- CsRbO2 [Pmmn], 3 + 3 superlattice: PBEsol m$_{e}$* 0.63 m₀
- ordered Zn$_{0.5}$Cd$_{0.5}$CO$_{3}$ [R32], superlattice period 2 + 2: PBEsol m$_{e}$* 0.71 m₀